Within r2SCAN, an O atom (bonded to 1 In, 2 Ga and 1 Zn; 3.86 Å from the defect) at interstitial H (charge -1; as H on metal; nearest metals Zn at 1.7 Å, In at 1.9 Å, Ga at 2.9 Å, In at 3.1 Å and Ga at 3.5 Å) in amorphous InGaZnO₄ quenched at 270 K/ps (remark: not checked against measurements; a learned potential made the glass; usually not the lowest form at this charge; includes a lasting rearrangement of the glass; without the cell's charged background, about 0.2 eV higher per unit of positive charge; with the core hole its sign may differ) is found to have an initial-state oxygen 1s core-electron binding energy minus its mean value in the film without defects of 0.67 eV and an initial-state oxygen 1s core-electron binding energy minus that of the same atom without the defect of 0.00 eV.